First-principles data

According to r2SCAN meta-GGA, Sn2AsP (R-3m) has a number of 5s electrons per tin atom in filled states of 1.5, an EF-referenced center of mass of the occupied Sn 5s partial DOS of -6.92 eV, a number of 5p electrons per tin atom in filled states of 2.1, a number of 4s electrons per arsenic atom in filled states of 1.7, an EF-referenced center of mass of the occupied As 4s partial DOS of -10.87 eV and a number of 4p electrons per arsenic atom in filled states of 3.6.

At the r2SCAN meta-GGA level, Ga3Ag2Sc3 (Cmcm, no. 63) shows a principal component of the electric field gradient at the silver site of 7.70 ×10²¹ V/m² and an Ag quadrupolar asymmetry parameter ηQ of 0.37.